Calculated properties

r²SCAN+rVV10 predicts that antipolar orthorhombic (Pbca) ZrO2 with Ga on 12.5% of the cation sites and compensating vacancies on 3.12% of the O sites (clamped to the polar phase's (001) plane at +2% biaxial strain, in its own lowest orientation, one quasi-random Zr28Ga4O62 cell) (remark: not checked against measurements) has an energy relative to the monoclinic film of 67.9 meV per formula unit.